Computed values

formula & symmetry & system & theory & remark & result \\
\hline
one Ag atom on unsupported monolayer h-BN with a four-atom pore (one N and its three neighbours missing) & - & - & rev-vdW-DF2 on r2SCAN+rVV10 geometries & not checked against measurements; leaving the opening costs more & trans-sheet penetration energy barrier measured from the as-landed position 0.03 eV \\
the reaction CH3CH2OH* + F* → CH3CH2O* + HF* on Rh(111) & - & - & optB88-vdW//rev-vdW-DF2 & the same calculation in rev-vdW-DF2 missed its lab check; a lower minimum lies just before the saddle & transition-state energy relative to the separately adsorbed reactants 0.07 eV \\
cleavage of the Ga–P bond by HF in water for the Ga(OH)2(H2O)-PH2 cluster model of GaP & - & no further explicit waters, etchant at 1 mol/L, a path on which the metal first binds the new group & LC-ωPBE-D3(BJ)/SMD//B3LYP-D4 & this method missed its lab check; the metal has fewer neighbors than in many solids, so may react far more easily than its film; the metal may hold too few waters; ωB97M-V's barriers on metals are below measured ones & Gibbs free energy of activation ΔG‡ at 25 °C for the greatest climb from the reactants or any previously reached minimum 65.8 kJ mol⁻¹; base-10 logarithm of the per-bond Eyring rate in s⁻¹ at 25 °C and an etchant concentration of 1 mol L⁻¹ 1.3 \\
bare NiSi(010), in the setting Pnma, whose b is the shortest axis & - & C atom (bonded to 3 H and C) of intact adsorbed EtSH, coverage 0.89 per nm² & r2SCAN on r2SCAN+rVV10 geometries & the thin slab distorts; the surface is metastable, as it has a lower form; at best metastable, as a reacted form is lower; the hole is probably overscreened in this small cell & final-state partial charge on C from Bader analysis, including the charge of the core hole -1.11 e; screening electrons gained by the adsorbate with the core hole (Bader count, which overstates charge transfer) 0.35 \\
amorphous Ta2O5 & - & one He atom, at one cell's bottleneck, in a ring of 6 Ta and 6 O atoms, centred 1.83 Å from the nearest atom of the undisturbed glass, closest contact He to O 2.04 Å & transition-state theory on r2SCAN+rVV10 & not checked against measurements; a learned potential made the glass; uncertain by an order of magnitude or more; a real film may be far more permeable & decimal logarithm of the permeability P (mol m⁻¹ s⁻¹ Pa⁻¹) of that simulation cell in the dilute-gas limit at 25 °C -30.8; decimal logarithm of the permeability P (mol m⁻¹ s⁻¹ Pa⁻¹) of that simulation cell in the dilute-gas limit at 200 °C -24.4; decimal logarithm of the permeability P (mol m⁻¹ s⁻¹ Pa⁻¹) of that simulation cell in the dilute-gas limit at 400 °C -21.2 \\
pair of neutral Cd and Cs atoms in vacuum & - & lowest potential curve found, separated-atom asymptote set to zero & scalar-relativistic Hartree-Fock & not checked against measurements & interaction energy at a separation of 0.35 Å 9566.8 eV; interaction energy at a separation of 0.4 Å 6688.3 eV; interaction energy at a separation of 0.45 Å 4848.9 eV; interaction energy at a separation of 0.5 Å 3592.3 eV; interaction energy at a separation of 0.6 Å 2032.2 eV; interaction energy at a separation of 0.7 Å 1197.0 eV \\
the reaction TiF4* + SiI3* → TiF3* + SiFI3* on Si-terminated C49-TiSi2(021) (axes a < c < b) & - & - & harmonic transition-state theory on rev-vdW-DF2 & this method missed its lab check on barriers; the surface itself rearranges; further bonds break past the saddle & log₁₀(k_−1/s⁻¹), reverse step, per site with θ = 1 for each reacting adsorbate, T = 300 °C 11.4 \\
p(2×2)-O/Ir(111) (0.25 ML, fcc hollow) & - & Ta atom (in Cl4Ta; bonded to 4 Cl, and to O and 2 Ir of the surface) of reacted TaCl5 (split into Cl4Ta (on Ir and O) and Cl (on Ir)), θ = 0.98 nm⁻² & r2SCAN on r2SCAN+rVV10 geometries & other products may be lower & ground-state Bader charge of Ta 2.32 e; final-state partial charge on Ta from Bader analysis, including the charge of the core hole 1.91 e; screening electrons gained by the adsorbate with the core hole (Bader count, which overstates charge transfer) 1.20 \\
aqueous [Fe(C3H4N2)2(H2O)4]³⁺ & - & octahedral, sextet, ligand bound by 2 ring N, protonated at ring N ×2; ligand, in any protonation state: pyrazole & B3LYP-D4/C-PCM with 12 explicit outer waters & - & mean iron–ring nitrogen bond length 2.088 angstrom; average Fe–O distance to the coordinated water molecules 2.042 angstrom; number of hydrogen bonds donated to outer-sphere water molecules 9; number of H-bonds accepted by the solute from the outer waters 1 \\
Sc (single atom) / free-standing 1L h-BN with one V_B & - & saddle-point geometry for through-sheet diffusion & r2SCAN+rVV10 & - & atom-to-midplane distance of the sheet 0.12 angstrom; Bader charge of Sc 1.90 e; Hirshfeld spin moment of Sc 0.00 Bohr magnetons; total spin moment M_tot 0 Bohr magnetons; nearest-neighbour Sc–N distance 1.91 angstrom; nearest-neighbour Sc–B distance 2.60 angstrom \\
amorphous In-Ga-Zn oxide (In:Ga:Zn = 1:3:2) & - & O vacancy (charge +1; the missing O was bonded to 1 In, 1 Ga and 1 Zn; nearest metals Ga at 1.7 Å, Zn at 2.0 Å, In at 2.5 Å, Ga at 3.1 Å and In at 3.4 Å) & DFT-HSE06 & not checked against measurements; a learned potential made the glass & relative energy E_rel (zero at the mean of the two neighboring charge states, positive for a never-stable form) 0.81 eV \\
Si-H-terminated α-cristobalite SiO2(101) (4.9 groups/nm²) & - & reaction Si-H* + MoCl5 → Si-Cl* + MoHCl4, A = 1.63 nm², P = 10 Pa & transition-state theory on rev-vdW-DF2//r2SCAN+rVV10 & this method missed its lab check on sticking probabilities & Arrhenius activation energy of the reaction from the adsorbed state at 250 °C 0.82 eV; log10 of the first-order rate constant for reaction of the adsorbed species, in s⁻¹, at 250 °C 4.0; lg(k_rev/s⁻¹), T = 250 °C 2.6; log10 γ (γ = reaction probability per collision) at 250 °C -10.0 \\
reaction Rh(Me-amd)* + H* → Rh* + HMe-amd* on Al/Rh-terminated RhAl(110) & - & HMe-amd: N,N'-dimethylacetamidine, Me-amd: N,N'-dimethylacetamidinate & harmonic transition-state theory on optB88-vdW//rev-vdW-DF2 & the same calculation in rev-vdW-DF2 missed its lab check on barriers; the saddle is only one stage's, and another may be higher; a lower path, on which other bonds change too, may exist; DFT didn't follow the whole path & log₁₀(k1/s⁻¹), forward step, per site with θ = 1 for each adsorbed reactant, T = 200 °C -0.8; log₁₀(k1/s⁻¹), forward step, per site with θ = 1 for each adsorbed reactant, T = 300 °C 1.7; log₁₀(k1/s⁻¹), forward step, per site with θ = 1 for each adsorbed reactant, T = 400 °C 3.4; log₁₀(k_−1/s⁻¹), reverse step, per site with θ = 1 for each reacting adsorbate, T = 300 °C 7.3 \\
Ga dangling bond backed by two As atoms and one O atom near the Al2O3 interface with the cation-terminated (001) face of In0.5Ga0.5As & - & 0.5 Å into the In0.5Ga0.5As from interface 2, the lower cation-terminated (001) face of In0.5Ga0.5As against Al2O3, total charge 0, reaction: Ga• + NH3 → Ga-NH2 + H & DFT-HSE06 & one path at one site in one model; the dangling bond's spin starts on another atom; the released atom ends up bonded, not free; not checked against measurements & EIS − E(DB⁰) − E(NH3, gas) -0.70 eV \\
interstitial B at the coincidence interface of tetragonal MoSi2(110) with β-Si3N4(0001) & - & 0.53 nm² of interface per solute atom, surface cell ratio 3:1, relative rotation 29.9°, residual Si3N4 strain 3.1% / 2.8% & DFT-r2SCAN & this method missed its lab check; an idealized interface, with no sites tried inside the Si3N4; the fracture surfaces are metastable; may not be fully relaxed; includes a transfer of charge that parted faces wouldn't have & Rice-Wang ΔW_sep per solute, solute retained on the cleaved Si3N4 surface (< 0 embrittling) 0.85 eV; segregation-induced change in W_sep per unit area (solute staying on the Si3N4 fracture surface) 0.26 J m-2 \\
hydrogenated amorphous silicon carbide (SiC:H) with 42% H (modelled as Si40C44H60) & - & reaction Si-CH3 + H2O → Si-OH + CH4 of one molecule with one Si-CH3 bond, at one 1.89 Å bond picked as typical, with the attacked Si bonded to 4 C, and the leaving C to 3 H and 1 Si at angles of 104°, 109° and 122° to the bond, with the molecule beside it, before it reacts & r2SCAN+rVV10 & the glass is a bond-switching model & partial charge of the attacked silicon from Bader analysis 2.79 e; Bader charge q(C) of the leaving atom -0.70 e; Bader charge of the oxygen from the molecule -1.24 e; Bader effective charge of the H atom that undergoes transfer 0.60 e \\
Σ17 (530)[001] symmetric tilt grain boundary in bcc Mo & - & - & LAK + Landauer transport & the same calculation in r2SCAN missed its lab check & RA 0.942 fΩ m²; average electron reflection coefficient 52.1 %; Landauer conductance per unit area 0.5534 ×10¹⁵ S/m² \\
amorphous phase of In-Ga-Zn-O with 3:1:1 cation stoichiometry & - & O atom (neighbours In at 2.10 Å (which has 5 O), In at 2.16 Å (4 O), In at 2.26 Å (6 O), In at 2.45 Å (6 O); 2.27 Å from the defect) at an O vacancy (charge +2; the missing O was bonded to 3 In; nearest metals In at 2.1 Å, In at 2.2 Å, In at 2.3 Å, In at 3.2 Å and In at 3.3 Å) & r2SCAN with half a core hole & such values missed their lab check; a learned potential made the glass & O K-edge XANES onset shift (same atom, with defect minus without) -0.66 eV; O K-edge XANES centroid shift (same atom, with defect minus without) -0.19 eV \\
wurtzite GaN & - & Ga vacancy defect adjacent to an interstitial H atom, μ_tot(q = 0) = 2 μB, μ_tot(q = -1) = 1 μB & r2SCAN + one-dimensional multiphonon theory with HSE06 coupling & the spin is unsure; from an extrapolated curve; other routes probably dominate; such values missed their lab check badly, and real capture can be far faster & direct nonradiative multiphonon electron capture cross section at room temperature, initial charge state 0 1.6e-24 cm²; σp (direct multiphonon, 300 K, q = -1) 1.2e-15 cm² \\
reaction Ru(CH3C(CH)CHC(CH2)CH3)(dmpd)* → Ru(dmpd)* + CH3C(CH)CHC(CH2)CH3* on Ru(0001) & - & dmpd: 2,4-dimethylpentadienyl & harmonic transition-state theory on RPBE//rev-vdW-DF2 & - & log₁₀ of the forward rate constant kf (s⁻¹) at 200 °C 10.3; log₁₀ of the forward rate constant kf (s⁻¹) at 300 °C 11.0; log₁₀ of the forward rate constant kf (s⁻¹) at 400 °C 11.4; log₁₀(k_−1/s⁻¹), reverse step, per site with θ = 1 for each reacting adsorbate, T = 300 °C 4.7 \\
the product complex of the gas-phase protolysis Al(CH3)2Cl + HI → Al(CH3)2I + HCl & - & singlet & ωB97X-D3(BJ) & - & entropy change from the isolated reactants at 298 K and 1 bar -128.2 J/(mol K); net charge of the first reactant fragment from Hirshfeld population analysis 0.09 e \\
clean AlAs(110) & - & band of the bend of AsH bonded to Al and C (mixed with the skeletal bend at C bonded to As and three C; the lower in wavenumber of 2 such; one mode per cell) at the reacting site after the step AsH2C(CH3)3(g) → AsHC(CH3)3* + H* (at two bonded surface atoms (bare Al and bare As)), 1.4 nm² cell & rev-vdW-DF2 & the product may have lower forms & harmonic frequency 493 cm-1 \\
RhSi(102) surface & Pnma, orthorhombic & outer planes as cut: Si/Rh/Si/Rh at depths of 0.0/0.1/0.4/0.9 Å, axes: 5.6 × 3.1 × 6.4 Å & optB88-vdW//rev-vdW-DF2 & not checked against measurements & work function φ 5.02 eV \\
amorphous phase of In-Ga-Zn-O with 2:3:1 cation stoichiometry & - & O atom (bonded to 1 In, 1 Ga and 2 Zn; 2.56 Å from the defect) at an O vacancy (charge 0; the missing O was bonded to 1 In and 2 Ga; nearest metals Ga at 1.4 Å, Ga at 1.7 Å, In at 2.3 Å, Ga at 3.5 Å and Zn at 3.6 Å) & DFT-r2SCAN & such values missed their lab check; a learned potential made the glass & NQCC C_Q for ¹⁷O 3.28 MHz; asymmetry parameter η of the electric field gradient tensor 0.21 \\
InGaZnO4 with an amorphous structure & - & O atom (neighbours Ga at 1.93 Å (which has 5 O), In at 2.16 Å (6 O), In at 2.20 Å (6 O)), non-defective cell, melt-quench realization 4, spectrum broadened by 1 eV, photon energies calibrated using the experimental ZnO peak & r2SCAN with half a core hole & not checked against measurements; a learned potential made the glass & absolute height of the 1st of 3 peaks in the oxygen K-edge absorption spectrum 1.21 Mb; O K-edge XAS intensity at the top of peak 2 of 3 (as a cross section) 0.83 Mb; O K-edge XANES peak cross-section (peak 3 of 3) 0.77 Mb \\
polar orthorhombic (Pca21) Hf0.5Zr0.5O2 with Ba on 6.25% of the cation sites and compensating vacancies on 3.12% of the O sites & - & (111)-oriented film at -2% biaxial strain, single Hf15Zr15Ba2O62 special quasirandom structure & HSE06 on r2SCAN+rVV10 geometries & not checked against measurements & calculated band gap Eg (counting any defect levels) 5.36 eV \\
Pd & Fm-3m, cubic & H interstitial migration, ignoring quantum-mechanical tunneling & r2SCAN+rVV10 + harmonic transition-state theory on rescaled r2SCAN geometries and vibrations & the same calculation in r2SCAN missed its lab check on activation energies; run without spin, though r2SCAN would give the crystal moments & common logarithm of the diffusion constant in m² s⁻¹ at 100 °C -10.1; common logarithm of the diffusion constant in m² s⁻¹ at 400 °C -8.8; common logarithm of the diffusion constant in m² s⁻¹ at 800 °C -8.3; apparent activation energy of the diffusion coefficient at 400 °C 0.20 eV; log₁₀ of the diffusivity prefactor in m²/s at 400 °C -7.3 \\
AlN(0001), with NH2 on three in four of the top Al atoms and NH3 on the rest, carrying the product of Mo(CO)6 → Mo(CO)5* + CO & - & reaction Mo(CO)5* + H2 → Mo(CO)5(H2) (which leaves the surface), 1.00 nm² of surface per supercell & r2SCAN+rVV10 & not checked against measurements; the polar slab has an unscreened field & activation energy from the adsorbed state 0.93 eV; apparent barrier (transition state vs. separated reactants) 0.86 eV; energy of the adsorbed products relative to the separated reactants 0.32 eV; E(separated products) − E(separated reactants) 0.78 eV; gaseous product desorption energy 0.46 eV \\
oxygen vacancy (V_O) close to the interface between amorphous SiO2 and amorphous InGaZnO4 (model 2) & - & 5.7 Å from interface 1 in a-SiO2, coordinated by 2 Si & DFT-HSE06 & one site in one model; shallow levels aren't counted & q(EF = E_VBM), a-InGaZnO4 2 e; stable defect charge for the Fermi level at the bottom of the conduction band of amorphous InGaZnO4 0.00 e \\
the gas-phase dissociation MoH(CO) → Mo(CO) + H & - & - & PBE0-D3(BJ)//ωB97X-D3(BJ) & not checked against measurements & bond dissociation energy (BDE) at 0 K 2.67 eV \\
gas-phase reaction SiH(CH3)3 → Si(CH3)2 + CH4 & - & - & rev-vdW-DF2//PBE0-D3(BJ) & the same calculation in ωB97M-V missed its lab check on main-group barriers & single-step activation enthalpy at 298 K 279.6 kJ mol⁻¹ \\
SiI3 adsorbed on the (10-12) facet of TaSi2 with Si as the terminating layer & - & - & rev-vdW-DF2 & this method missed its lab check; some starts fell apart, so it may be short-lived & reaction energy to form it from the gases HI, SiH4 and H2 -3.55 eV \\